DFT results

Task: estimate the r2SCAN+rVV10 result for the reaction SiH(NMe2)3 → SiH(NMe2)2* + NMe2* (dissociative adsorption) on SiO$_2$(0001) (α-quartz, bare, siloxane termination) (simulation cell of area 1.44 nm²).
Answer: zero-point energy correction to the activation barrier from the adsorbed state 0.01 eV, zero-point energy correction to the transition-state energy relative to the separated reactants 0.01 eV and ZPE contribution to the adsorption energy of the intact reactant 0.00 eV

Task: estimate the r2SCAN+rVV10 result for the reaction AsH* → As* + H* (decomposition of an adsorbed fragment; the group's H moves to a surface Ge atom that is three or more bonds from its site) bridging neighbouring atoms of two dimers in one row (Ge and Ge) on otherwise clean Ge(001)-(2×1) surface (surface supercell of 2.56 nm²) (remark: its electronic state is in doubt; other bonds change too; the surface rearranged as it relaxed).
Answer: ZPE correction to the barrier -0.11 eV